Computed values

[r²SCAN+rVV10] hydrogenated amorphous silicon carbonitride (SiCN:H) with 21% H (modelled as Si46N32C26H28), reaction Si-H + HF → Si-F + H2 of one molecule with one Si-H bond, at one 1.49 Å bond picked as typical, with the attacked Si bonded to H at 1.49, N at 1.87, C at 1.88 and C at 1.98 Å, and the leaving H to 1 Si, in the product (remark: the glass is a bond-switching model): internuclear distance r between the attacked silicon and the fluorine of the attacking molecule = 1.62 Å